* CoCrO(PO4) [C2/c]: r2SCAN mean atomic volume 10.7 Å^3/atom